Simulation summary

TaTe4 (P4/mcc), (100) surface, 19.9 Å film by GGA-PBE → γ_surf 0.09 J/m²
SnSb2Se2Te2, sheet by GGA-PBE (remark: doubtful) → hole effective mass mh* harmonically averaged over directions 0.430 m_e